reaction Al(EtCp)(CH3)2* → Al(CH3)2* + (EtCp)* on Al-terminated RuAl(100) | optB88-vdW//rev-vdW-DF2 (remark: the same calculation in rev-vdW-DF2 missed its lab check; an adsorbate's ring lies on the surface, and has nearly left its metal) | reaction barrier measured from the adsorbed reactant 0.42 eV
dissociation of adsorbed (CH3)2NNH2 to adsorbed N(CH3)2 and NH2 on the Mo(110) surface with C6H6 preadsorbed at a coverage of 1.7 nm⁻², 1.75 nm² cell | rev-vdW-DF2 (remark: this method missed its lab check on clean surfaces' barriers) | reaction barrier measured from the adsorbed reactant 0.23 eV
Rh(CH2CHCH2)(CO)2(a) → Rh(CH2CHCH)(CO)2(a) + H(a) on the Rh(100) facet | r2SCAN+rVV10//rev-vdW-DF2 (remark: the same calculation in rev-vdW-DF2 missed its lab check; it probably has a faster way to split) | reaction barrier measured from the adsorbed reactant 0.34 eV | transition-state energy relative to the gas-phase reactant -4.02 eV
the reaction Ni(tmeda)Cl2* → NiCl2* + tmeda* on Al/Ni-terminated NiAl(110) precovered with 6.1 Cl per nm², 1.64 nm² cell, tmeda: tetramethylethylenediamine | optB88-vdW//rev-vdW-DF2 (remark: the same calculation in rev-vdW-DF2 missed its lab check on clean surfaces' barriers; the barrier may be too high, as the path starts above the reactants' lowest state; the search may have missed a lower arrangement of the layer; the path may rise further; only an estimate, as no saddle converged) | reaction barrier measured from the adsorbed reactant 0.77 eV